Computed values

1. BaMg2Sb2 in No. 164, temperature: 600, doping: 19: r2SCAN electron inertial (conductivity) effective mass at 600 K for n = 10¹⁹ cm⁻³ 0.39 m₀, Fermi surface complexity factor at an electron concentration of 10¹⁹ cm⁻³ and 600 K 6.0, (S²σ)_max for electron doping along the highest-PF axis (CRTA, τ = 10 fs, T = 600 K) 61.8 μW/(cm K²), transport effective mass at a hole density of 10¹⁹ cm⁻³ and 600 K 0.48 m₀, p-type complexity factor Nv*K* at 600 K and p = 10¹⁹ cm⁻³ 1.8, maximum p-type power factor along the best axis at 600 K (τ = 10 fs) 15.9 μW/(cm K²)
2. K2AuBi in Cmcm, temperature: 600, doping: 19: r2SCAN electron inertial (conductivity) effective mass at 600 K for n = 10¹⁹ cm⁻³ 0.40 m₀, Fermi surface complexity factor at an electron concentration of 10¹⁹ cm⁻³ and 600 K 1.6, (S²σ)_max for electron doping along the highest-PF axis (CRTA, τ = 10 fs, T = 600 K) 66.9 μW/(cm K²), transport effective mass at a hole density of 10¹⁹ cm⁻³ and 600 K 1.76 m₀, p-type complexity factor Nv*K* at 600 K and p = 10¹⁹ cm⁻³ 2.6, maximum p-type power factor along the best axis at 600 K (τ = 10 fs) 68.3 μW/(cm K²)